DFT results

According to DFT-r2SCAN, hexagonal Ti6MnTe2 (P-62m, hexagonal) has a mean Mn spin magnetic moment including the spin polarization it induces of 2.83 μ_B.
According to r2SCAN+rVV10 shifted to the HSE06 gap, tetragonal Ag2CdGeTe4 (I-4, tetragonal) has a long-wavelength refractive index of 3.23, an ε_∞ of 10.4, a real refractive index (589 nm) of 2.75, a long-wavelength birefringence of 0.032, an optical anisotropy Δn (589 nm) of 0.114 and an absorption threshold for vertical transitions at α = 1 μm⁻¹ of 0.89 eV.
According to r2SCAN+rVV10, Tl2U2HfSe6 (C2/m) has a m_h* along a of 0.86 m_0, a hole effective mass along b of 0.97 m_0 and an out-of-plane hole effective mass (⊥ ab) of 45 m_0.
At the DFT-r2SCAN level, tetragonal LaNiRhGa2 (P4/nmm, tetragonal) shows a bulk modulus K of 115 GPa.
According to DFT-r2SCAN, orthorhombic Ti11Rh9Pt4 (Cmmm, orthorhombic) has a shortest Ti–Rh bond length of 2.57 Å, a first-neighbor distance r(Ti–Ti) of 2.60 Å and a shortest Ti–Pt bond length of 2.67 Å.
At the r2SCAN+rVV10 shifted to the HSE06 gap level, cubic Fr2NaCmCl6 (Fm-3m, cubic) shows a long-wavelength refractive index of 1.69, an ε_∞ of 2.85, a real refractive index (589 nm) of 1.71, an Abbe number V_d of 50, an absorption threshold for vertical transitions at α = 1 μm⁻¹ of 6.35 eV and a theoretical excess of the optical onset over the energy gap of 0.16 eV.
At the DFT-HSE06 level, tetragonal SrAl2Te4 (I4/m, tetragonal) shows a theoretical VBM–CBM gap of 2.28 eV.
According to DFT-r2SCAN, La3Pd3Pt (Imm2) has a shortest Pd–Pt bond length of 2.67 Å, a first-neighbor distance r(Pd–Pd) of 2.79 Å, a shortest La–Pd bond length of 2.97 Å and a shortest La–Pt bond length of 3.05 Å.
According to DFT-r2SCAN, tetragonal SrMgZnSn2 (P4/nmm, tetragonal) has a shortest Zn–Sn bond length of 2.62 Å, a shortest Mg–Sn bond length of 2.91 Å and a shortest Sr–Zn bond length of 3.56 Å.
According to r2SCAN+rVV10, tetragonal CaHfSb (P4/nmm, tetragonal) (remark: metallic, and in good metals electrons carry most of the heat) has a r²SCAN Wiedemann-Franz electronic thermal conductivity κ_el at 300 K of 29 W/(m·K), a B/G ratio of 1.67, a speed of sound (longitudinal) of 4.13 km s⁻¹, a sound velocity v_T (shear mode) of 2.39 km s⁻¹, a mean sound speed of 2.65 km s⁻¹, a T_Debye of 267 K and a minimum lattice thermal conductivity of 0.57 W/(m·K).
According to DFT-r2SCAN, monoclinic Cu2Zn3Ga (C2/m, monoclinic) has a mean Cu Bader volume of 13.1 Å^3, a mean Zn Bader volume of 13.4 Å^3 and a mean Ga Bader volume of 15.1 Å^3.
According to r2SCAN shifted to the HSE06 gap, NaLiIrF6 (P-31c) has a long-wavelength refractive index of 1.56, an ε_∞ of 2.45, a real refractive index (589 nm) of 1.64, a long-wavelength birefringence of 0.042, an optical anisotropy Δn (589 nm) of 0.036 and an absorption threshold for vertical transitions at α = 1 μm⁻¹ of 2.19 eV.
At the DFT-r2SCAN level, tetragonal Sr2RhGa7 (P-4m2, tetragonal) shows a density of states at the Fermi level of 0.45 per eV per atom.
At the r2SCAN+U level, monoclinic KMgFe(PO4)2 (P21/c, monoclinic) shows a cell volume per atom of 12.9 Å³ per atom.
At the r2SCAN+U+rVV10 level, triclinic TlMoBr6 (P-1, triclinic) shows a ΔE_hull of 53 meV/atom, a density of 5.53 g cm⁻³ and a ΔH_f (incl. SOC) of -0.671 eV per atom.
According to DFT-r2SCAN, Th2Zn17-type Pr2Fe17 (R-3m) has a Pr 5d projected DOS at the Fermi level (states/eV per Pr atom) of 0.53 and a Fe 3d projected DOS at the Fermi level (states/eV per Fe atom) of 0.54.